| compound | symmetry | system | functional | remark | result | measured |
|---|---|---|---|---|---|---|
| tetragonal AgCdPS4 | I-4 | - | r²SCAN | - | hole mass (harmonic mean over directions) 0.786 m_e; shear modulus (Hill average) 10.43 GPa; Young's modulus (Hill average) 28.48 GPa; elastic constant C11 45.40 GPa; elastic constant C12 23.33 GPa | - |
| tetragonal WOBr4 | I4 | - | HSE06 | doubtful: it includes the strain energy of another functional's geometry | formation energy -0.9 eV per atom | formation enthalpy = -0.947 eV/atom (tetragonal) |
| trigonal Cr2BiTe6 | P-31m | spin-polarized, FM | LDA | - | formation energy -0.1 eV per atom | - |
| orthorhombic Hf4InSn | Cmmm | - | r²SCAN | - | lattice constant a 5.101 Å; lattice constant b 9.990 Å; lattice constant c 5.094 Å; density 12.12 g/cm³; mean distance to the nearest neighbour 3.039 Å | - |
| FeCuSi | P63/mmc | - | PBEsol | not the ground state | density 7.381 g/cm³; mean distance to the nearest neighbour 2.339 Å; lattice constant a 3.934 Å; lattice constant c 4.952 Å; mean distance from the Cu site to its 11 nearest neighbours 2.480 Å | - |
| BaBi4O6Br2 | I4/mmm | - | r2SCAN+D3(BJ) | - | elastic constant C33 36.48 GPa; elastic constant C44 22.76 GPa; Poisson's ratio (Hill average) 0.240 | - |
| rhombohedral KCuC2N2 | R-3m | - | TASK | - | electron effective mass 1.20 electron masses | - |
| hexagonal W2TiSe6 | P-6m2 | in the W2TiS6 lattice | r2SCAN+rVV10 | - | mean distance to the nearest neighbour 2.499 Å; mean distance from the Se site to its 3 nearest neighbours 2.499 Å | - |
| monoclinic ZrPtS4 | P2/m | - | TASK | - | electron effective mass 0.49 electron masses | - |
| orthorhombic Ru2Ni4CoCu | C222 | - | PBEsol | - | lowest optical phonon at the zone centre (negative if imaginary) 114.7 cm⁻¹ | - |
| tetragonal Sc4Pt3Zn | P4/mmm | - | PBEsol | - | bulk modulus 129 GPa | - |
| rhombohedral YCuSTe | R-3m | - | HSE06 | - | calculated band gap 1.6 eV | - |